DFT results

We ran PBEsol on oxygen displaced off-center from the palladium lattice site in Pd-Al compound Pd$_{2}$Al$_{3}$ (P$\bar{3}$m1, trigonal) (remark: not checked against measurements) and found that its ΔE$_{f}$ relative to the most stable O site (Pd-rich limit set by E$_{f}$ = 0 for a native defect) is 0.00 eV, its ΔE$_{f}$ relative to the most stable O site (Al-rich limit set by E$_{f}$ = 0 for a native defect) is 0.00 eV and its formation energy relative to the most stable O site, at the midpoint of the chemical potential range is 0.00 eV.